According to r2SCAN, Al₂O₃ [P4/m] has a shear modulus of 66 GPa and a Young's modulus of 172 GPa. As measured, Al2O3 (R-3c) has a shear modulus of 159 GPa (ceramic, 99.9% pure, sintered, sonic). As measured, Al2O3 (phase not stated) has a Young's modulus of 400 GPa (platelets).
At the r2SCAN level, Ta₃Ru₅ [Cmmm] shows a shear modulus of 119 GPa and a Young's modulus of 313 GPa.